- Na2 Sb1 Sc1 Te4 (space group P2/m), point defect Sn_Sb, 1 in 4: SCAN+rVV10 (remark: doubtful: it includes the strain energy of another functional's geometry) substitution energy 0.04 eV
- stannite-type Cu₂HgSnSe₄, point defect Hf_Cu, 1 in 8: PBEsol substitution energy -0.30 eV
- Cd1 Se3 Te3 Zn5 (space group Cm), point defect Au_Zn (site 3 of 5), 1 in 15: PET-MAD-S 1.6 (machine-learned potential) substitution energy 1.97 eV
- CaPd2GeSi (space group I4mm), Ga substituting for Si, 1 in 5: PET-OMAD-S (machine-learned potential) substitution energy 0.30 eV
- Mo1 Re1 S8 Sn2 (space group P1), point defect Sb_Sn (site 1 of 2), 1 in 6: optB88-vdW (remark: doubtful: it includes the strain energy of another functional's geometry) substitution energy 0.55 eV
- Ba1 In1 P1 (space group Pnma), point defect Sb_P, 1 in 8: PBEsol substitution energy 0.39 eV
- S4 Se4 Sn3 Ti1 (space group Pm), point defect Sb_Sn (site 3 of 3), 1 in 6: rVV10 substitution energy 0.68 eV
- Ru1 Si2 V5 (space group P-4m2), point defect Ge_Si, 1 in 8: r2SCAN substitution energy 0.63 eV